Computed values

[DFT-r2SCAN] titanium diboride (P6/mmm), bound Cl–vacancy pair, with the vacancy on the B site,, Cl next to 3 B and 6 Ti: minimum Cl-B distance = 2.02 Å, minimum Cl-Ti distance = 2.42 Å, off-center displacement of Cl from the vacancy at the nearest ideal B site = 0.00 Å